crystal; case; functional; remark; C 1s BE (vs. E_vac of the adsorbate-free surface, one-point calibration to experiment) [eV]
hydroxyl-covered monoclinic HfO2(-111) with OH densities of 2.3 nm⁻² (terminal) and 2.3 nm⁻² (bridging); "C atom (in C4H12N2Zr; bonded to 3 H and N; one of 4 alike) of the adsorbed product of the step O-H* + O-Zr(NMe2)3* → (O)2Zr(NMe2)2* + HNMe2 (earlier: Zr(NMe2)4 binds at O-H and loses NMe2 as HNMe2), coverage 0.76 per nm²"; HSE06 ΔSCF on r2SCAN+rVV10 geometries; "its lab check passed, but had no case like this; the product may have lower forms"; 290.52
α-quartz SiO2(10-10) with 7.6 vicinal OH/nm²; "C atom (bonded to 3 H and Ga; one of 3 alike) of intact adsorbed GaMe3, coverage 0.76 per nm²"; PBEsol ΔSCF on r2SCAN+rVV10 geometries; its lab check passed, but had no case like this; 289.01
α-Al2O3 (0001) (hydroxylated, bridging OH: 15.3 nm⁻²); "C atom (in a molecule with no bond to the surface; bonded to 3 H and Si; one of 2 alike) of intact adsorbed SiMe2(NMe2)2, coverage 0.73 per nm²"; PBEsol ΔSCF on r2SCAN+rVV10 geometries; its lab check passed, but had no case like this; 288.96